First-principles data

ordered LiTa0.5Nb0.5O3 (11-20) surface (space group R-3), slab thickness = 10.4 Å; PBE; film thickness (nucleus to nucleus): 10.14 Å
B1 LiCl (001) surface, slab thickness = 10.3 Å; PBE; film thickness (nucleus to nucleus): 7.854 Å; minimum distance between any two atoms: 2.451 Å
AlH3 (11-20) surface (space group R-3c), slab thickness = 9.0 Å; PBE; film thickness (nucleus to nucleus): 9.091 Å; minimum distance between any two atoms: 1.591 Å
NaH (110) surface (space group Fm-3m), slab thickness = 11.9 Å; r2SCAN; film thickness (nucleus to nucleus): 10.02 Å; minimum distance between any two atoms: 2.288 Å
LaH3 (110) surface (space group Fm-3m), slab thickness = 7.8 Å; PBEsol; film thickness (nucleus to nucleus): 6.257 Å; minimum distance between any two atoms: 2.255 Å
Zn5S4Te (space group I-4m2), (100) surface, 5.9 Å film; PBEsol (remark: doubtful: the cells may differ in a second way, such as a distortion that only some of them made, so their differences needn't come from the stated change); film thickness (nucleus to nucleus): 4.668 Å
ordered Cs0.5Rb0.5H (11-20) surface (space group R-3m), slab thickness = 6.4 Å; PBEsol; film thickness (nucleus to nucleus): 4.358 Å; minimum distance between any two atoms: 2.900 Å
Cs5Sr2BiSb2 (100) surface (space group I4mm), slab thickness = 9.0 Å; PBE (remark: doubtful: the cells may differ in a second way, such as a distortion that only some of them made, so their differences needn't come from the stated change); film thickness (nucleus to nucleus): 8.119 Å
Li4NH (001) surface (space group I41/a), slab thickness = 9.8 Å; r2SCAN; film thickness (nucleus to nucleus): 9.081 Å; minimum distance between any two atoms: 1.854 Å
RbNaHI (space group P4mm), (110) surface, 12.3 Å film; PBE; film thickness (nucleus to nucleus): 9.854 Å; minimum distance between any two atoms: 2.129 Å
TiCrH (010) surface (space group Amm2), slab thickness = 6.4 Å; PBE (remark: doubtful); film thickness (nucleus to nucleus): 5.637 Å; minimum distance between any two atoms: 1.742 Å
CaHF (110) surface (space group F-43m), slab thickness = 5.7 Å; PBEsol; film thickness (nucleus to nucleus): 4.001 Å; minimum distance between any two atoms: 2.227 Å
RuC2 (space group Pmmn), (100) surface, 5.1 Å film; r2SCAN (remark: doubtful: the cells may differ in a second way, such as a distortion that only some of them made, so their differences needn't come from the stated change); film thickness (nucleus to nucleus): 3.527 Å
LiHg3 (0001) surface (space group P63/mmc), slab thickness = 4.8 Å; r2SCAN; film thickness (nucleus to nucleus): 2.659 Å
ordered ZnS0.4Se0.4Te0.2 (010) surface (space group Imm2), slab thickness = 6.0 Å; PBEsol (remark: doubtful: the cells may differ in a second way, such as a distortion that only some of them made, so their differences needn't come from the stated change); film thickness (nucleus to nucleus): 4.645 Å
Hg (11-20) surface (space group P63/mmc), slab thickness = 11.4 Å; PBEsol; film thickness (nucleus to nucleus): 9.595 Å; minimum distance between any two atoms: 3.086 Å